crystal; space group; functional; result
Mn3VO8 (manganese vanadium oxide); Cmc21, No. 36; r2SCAN+U; "mean Bader basin volume (Mn) 6.7 Å³; mean Bader basin volume (V) 6.9 Å³; mean Bader basin volume (O) 12.0 Å³"
Ca1 Ge1 La2 O6; R-3, No. 148; DFT (r2SCAN); "electron density of states mass 11 m_e; effective density of conduction states at 300 K 8.8e+20 per cm³; distance to the next conduction band 0.02 eV; hole mass 1.5 m_e; hole density of states mass 3.5 m_e; effective density of valence states at 300 K 1.7e+20 per cm³"